Cu2AgNi3O6 in #12
functional: CHGNet 0.3.0 (machine-learned potential)
volume: 11.3 Å3/atom

Ni2In5Au3Ag2 in #44
functional: DFT-r2SCAN
ΔH_f: -0.06 eV/atom

Zr4SnSe10, substitutional Sc impurity at the Zr site (ScZr) (site 1 of 2) in a sheet, x_Sc = 6.25%
functional: DFT-PBEsol
remark: doubtful
work function φ: 5.75 eV

MgPb6S7 in #2, neutral Li interstitial (Li_i), 28-atom cell, chemical potentials of the pure elements
functional: OFR2
remark: doubtful: it includes the strain energy of another functional's geometry
defect formation enthalpy ΔH_f: -0.19 eV

Na6S2O9 in #139, substitutional Se impurity at the O site (SeO) (6-fold site), 1-in-18 replacement
functional: DFT-r2SCAN
unit cell dimension a: 6.926 Å
c: 9.760 Å
average distance from the dopant site to its 6 nearest neighbors: 2.629 Å
change in cell volume per atom: 6.013 %

AgAu5Cu10 in Immm
functional: EAM (force field)
Voigt–Reuss–Hill shear modulus: 24.52 GPa
Hill-averaged Young's modulus: 68.82 GPa
Γ-point frequency of the computational cell's topmost phonon branch: 212.6 cm-1
alloy formation enthalpy from the Cmmm parent compounds Au3Cu5 and Ag3Cu5: -2.191 meV/atom
polycrystalline Poisson's ratio ν (Hill average): 0.404
longitudinal sound velocity v_l (polycrystalline): 3.434 km s⁻¹

MoOI4 in I4/m
functional: rev-vdW-DF2
density of states within about 0.4 eV of the Fermi energy: 0.574 states/eV per atom

La6Co2N in C2/m, (010) surface, 7.7 Å film
functional: DFT-r2SCAN
work function φ: 2.36 eV

Zr2Mo2C3 in R3m, (11-20) surface, 7.9 Å film
functional: r2SCAN+SOC
work function φ: 3.33 eV

Rb2GeCl4Br2 in #139, substitutional S impurity at the Cl site (SCl), 1-in-16 replacement
functional: DFT-r2SCAN
substitutional energy: 2.96 eV

Zr3GaN in Cmcm
functional: DFT-PBEsol
density of states within about 0.2 eV of the Fermi energy: 0.611 states/eV per atom
Voigt–Reuss–Hill shear modulus: 92.77 GPa
Hill-averaged Young's modulus: 231.4 GPa
polycrystalline Poisson's ratio ν (Hill average): 0.247
longitudinal sound velocity v_l (polycrystalline): 6.240 km s⁻¹
v_t (polycrystal): 3.615 km s⁻¹

HfNi2Ru4Zn in #38
functional: WC
remark: doubtful: it includes the strain energy of another functional's geometry
alloy formation enthalpy from the P-6m2 parent compounds HfNi6Zn and HfRu6Zn: 6.643 meV/atom

Rb2CdPb in #63, substitutional Bi impurity at the Pb site (BiPb), 1-in-8 replacement
functional: DFT (LDA)
remark: doubtful: it includes the strain energy of another functional's geometry
substitutional energy: -0.62 eV

BaMgGe in #62
functional: GLLB-SC
calculated band gap: 0.48 eV

SrRh2Sn2 in #129, (100) facet, 6.8 Å thin film
functional: optPBE-vdW
density of states within about 0.2 eV of the Fermi energy: 0.639 states/eV per atom

Ge3Si8C in #8, neutral vacancy on the Ge sublattice (VGe) (next to 2 Ge and 2 Si), 36-atom cell, chemical potentials of the pure elements
functional: DFT-HSE06
remark: doubtful: it includes the strain energy of another functional's geometry
defect formation enthalpy ΔH_f: 1.91 eV

Ag5Cu4 in #164, neutral N interstitial (N_i), 36-atom simulation cell, Cu-rich chemical potentials
functional: r2SCAN+D3(BJ)
defect formation enthalpy ΔH_f: 0.84 eV

TaW5Mo4 in P4/mmm, neutral Mo-on-W antisite (site 3 of 3), 40-atom cell
functional: DFT-r2SCAN
mean outward relaxation of the nearest neighbours around the defect: -0.001 Å
max. displacement of host atoms: 0.003 Å

RuTlTeO6 in #149, (11-20) facet, 10.5 Å thin film
functional: HISS
electron affinity: 6.79 eV

Nb8V in #139, neutral vacancy on the Nb sublattice (v_Nb) (14-fold site), 27-atom simulation cell, V-rich chemical potentials
functional: DFT-PBEsol
defect formation enthalpy ΔH_f: 3.10 eV

Cu2HgSiS3Se in #8
functional: r2SCAN+D3(BJ)
calculated band gap: 0.64 eV

Ca5Ga in #123, (101) facet, 10.9 Å thin film
functional: optB88-vdW
work function φ: 1.60 eV

CdZn3S3Te in #8
functional: DFT-HSE06
closest atom–atom distance: 2.387 Å

WC-type tantalum nitride, substitutional Lu impurity at the Ta site (LuTa), 1-in-18 replacement
functional: MACE-MPA-0 (machine-learned potential)
substitutional energy: -0.28 eV

Mg2CuTeO6 in P1
functional: PBEsol+U
maximum spin magnetic moment on a single atom: 0.710 μ_B

CdHg2Se3 in #9, substitutional Ga impurity at the Hg site (GaHg) (site 2 of 2), 1-in-12 replacement
functional: DFT-HSE06
calculated widest band gap in the vicinity of the Fermi level: 0.314 eV
calculated energy gap between occupied and unoccupied states: 0.000 eV

La2Cu2GeSn in #187, neutral vacancy on the La sublattice (VLa), supercell size: 24 atoms
functional: DFT (LDA)
remark: doubtful
density of states within about 0.4 eV of the Fermi energy: 0.604 states/eV per atom

zirconium disulfide in #186, substitutional Sb impurity at the Zr site (SbZr), 1-in-8 replacement
functional: r2SCAN+D3(BJ)
substitutional energy: 5.13 eV

ZrTi3Au4 in P4mm
functional: DFT-PBEsol
density of states within about 0.4 eV of the Fermi energy: 0.602 states/eV per atom

CoPdNi in C2/m, (100) surface, 10.6 Å film
functional: HISS
density of states within about 0.2 eV of the Fermi energy: 0.264 states/eV per atom
spin polarisation near the Fermi level: -19.56 %
maximum spin magnetic moment on a single atom: 2.341 μ_B

CaGe2P2 in #12
functional: optB88-vdW
density of states within about 0.4 eV of the Fermi energy: 0.101 states/eV per atom

indium phosphide, (100)-oriented film, thickness ≈ 14 Å
functional: DFT-PBEsol
calculated lowest direct bandgap: 1.041 eV